Within DFT-r2SCAN, monoclinic YMgCu (C2/m, No. 12) is found to have an elastic constant C44 of 49.2 GPa, an elastic constant C55 of 29.4 GPa, an elastic constant C66 of 28.2 GPa, an elastic constant C15 of 1.9 GPa, an elastic constant C25 of -4.6 GPa and an elastic constant C35 of 6.4 GPa. Within DFT-r2SCAN, tetragonal LaScMg6 (P4/mmm, No. 123) is found to have an elastic constant C11 of 94.1 GPa, an elastic constant C12 of 1.2 GPa, an elastic constant C13 of 29.5 GPa, an elastic constant C33 of 59.5 GPa, an elastic constant C44 of 43.0 GPa and an elastic constant C66 of 15.5 GPa. orthorhombic Sr4AuZn3 (Pmm2, No. 25) was studied in DFT-r2SCAN, where its elastic constant C44 equals 13.1 GPa, its elastic constant C55 equals 15.5 GPa and its elastic constant C66 equals 10.3 GPa. Within r2SCAN+rVV10, Sr3TeS2 (P-3m1) is found to have an elastic constant C11 of 85.3 GPa, an elastic constant C12 of 24.1 GPa, an elastic constant C13 of 32.0 GPa, an elastic constant C33 of 77.5 GPa, an elastic constant C44 of 39.7 GPa and an elastic constant C14 of 10.7 GPa. Within DFT-r2SCAN, monoclinic Ga2Al2GeO8 (C2/m, No. 12) is found to have an elastic constant C11 of 215 GPa, an elastic constant C12 of 142 GPa, an elastic constant C13 of 123 GPa, an elastic constant C22 of 432 GPa, an elastic constant C23 of 110 GPa and an elastic constant C33 of 352 GPa. tetragonal Cu2AgAu3 (P4/mmm, No. 123) was studied in DFT-r2SCAN, where its elastic constant C11 equals 170 GPa, its elastic constant C12 equals 129 GPa, its elastic constant C13 equals 139 GPa, its elastic constant C33 equals 157 GPa, its elastic constant C44 equals 53.8 GPa and its elastic constant C66 equals 33.7 GPa. monoclinic Ca2NiTeO6 (P21/c, No. 14) was studied in r2SCAN+U, where its elastic constant C11 equals 240 GPa, its elastic constant C12 equals 105 GPa, its elastic constant C13 equals 104 GPa, its elastic constant C22 equals 243 GPa, its elastic constant C23 equals 106 GPa and its elastic constant C33 equals 242 GPa. tetragonal SrGeAs2 (I-42d, No. 122) was studied in r2SCAN+rVV10 (remark: elastically unstable), where its elastic constant C11 equals 110 GPa, its elastic constant C12 equals 46.3 GPa, its elastic constant C13 equals 30.5 GPa, its elastic constant C33 equals 43.4 GPa, its elastic constant C44 equals 14.8 GPa and its elastic constant C66 equals -5.5 GPa. monoclinic HfZrTiNi2Pd2As4 (Pm, No. 6) was studied in DFT-r2SCAN, where its elastic constant C46 equals 4.5 GPa. Within DFT-r2SCAN, MgAu6In (Amm2) is found to have an elastic constant C44 of 16.8 GPa, an elastic constant C55 of 22.0 GPa and an elastic constant C66 of 21.1 GPa. monoclinic PtAu2Sn8 (C2/m, No. 12) was studied in DFT-r2SCAN, where its elastic constant C44 equals 34.7 GPa, its elastic constant C55 equals 28.9 GPa, its elastic constant C66 equals 17.1 GPa, its elastic constant C15 equals -20.4 GPa, its elastic constant C25 equals 8.8 GPa and its elastic constant C35 equals 3.2 GPa. Within DFT-r2SCAN, orthorhombic Na3IrO4 (Cmmm, No. 65) is found to have an elastic constant C44 of 59.7 GPa, an elastic constant C55 of 57.0 GPa and an elastic constant C66 of 55.4 GPa. Within r2SCAN+rVV10, C14H8N2O4 (Pc) is found to have an elastic constant C46 of -0.9 GPa. tetragonal Mg4Ag3In (P4/mmm, No. 123) was studied in DFT-r2SCAN, where its elastic constant C11 equals 117 GPa, its elastic constant C12 equals 15.2 GPa, its elastic constant C13 equals 59.1 GPa, its elastic constant C33 equals 70.1 GPa, its elastic constant C44 equals 52.9 GPa and its elastic constant C66 equals 11.4 GPa. triclinic Ag3AuTe2 (P-1, No. 2) was studied in r2SCAN+rVV10, where its elastic constant C11 equals 88.4 GPa, its elastic constant C12 equals 51.3 GPa, its elastic constant C13 equals 38.1 GPa, its elastic constant C22 equals 54.5 GPa, its elastic constant C23 equals 14.4 GPa and its elastic constant C33 equals 53.1 GPa. Within DFT-r2SCAN, monoclinic SrMg3SnN4 (Cm, No. 8) is found to have an elastic constant C44 of 53.0 GPa, an elastic constant C55 of 78.3 GPa, an elastic constant C66 of 48.8 GPa, an elastic constant C15 of 16.8 GPa, an elastic constant C25 of -2.5 GPa and an elastic constant C35 of 2.2 GPa. Within r2SCAN+rVV10, monoclinic C8H8BrNO2 (P21, No. 4) is found to have an elastic constant C44 of 7.6 GPa, an elastic constant C55 of 4.9 GPa, an elastic constant C66 of 5.1 GPa, an elastic constant C15 of 0.5 GPa, an elastic constant C25 of 1.0 GPa and an elastic constant C35 of -6.2 GPa. monoclinic Dy2CoGe2 (C2/m, No. 12) was studied in DFT-r2SCAN, where its elastic constant C46 equals 2.2 GPa. Within DFT-r2SCAN, NiPdIn2 (P4/mmm) is found to have an elastic constant C11 of 166 GPa, an elastic constant C12 of 117 GPa, an elastic constant C13 of 124 GPa, an elastic constant C33 of 161 GPa, an elastic constant C44 of 63.3 GPa and an elastic constant C66 of 62.7 GPa. Within DFT-r2SCAN, Ni4IrZn5 (P4/mmm) is found to have an elastic constant C11 of 200 GPa, an elastic constant C12 of 185 GPa, an elastic constant C13 of 151 GPa, an elastic constant C33 of 249 GPa, an elastic constant C44 of 116 GPa and an elastic constant C66 of 130 GPa. monoclinic C12H12NO2P (P21, No. 4) was studied in r2SCAN+rVV10, where its elastic constant C46 equals 0.3 GPa. Within DFT-r2SCAN, tetragonal FeRhGe (P4/nmm, No. 129) is found to have an elastic constant C11 of 235 GPa, an elastic constant C12 of 198 GPa, an elastic constant C13 of 124 GPa, an elastic constant C33 of 331 GPa, an elastic constant C44 of 66.2 GPa and an elastic constant C66 of 134 GPa. Within DFT-r2SCAN, PdAg (C2/m) is found to have an elastic constant C46 of 16.3 GPa. orthorhombic NaSn(HPO4)F (Pnma, No. 62) was studied in r2SCAN+rVV10 (remark: elastically unstable), where its elastic constant C44 equals 8.1 GPa, its elastic constant C55 equals 28.3 GPa and its elastic constant C66 equals -11.1 GPa.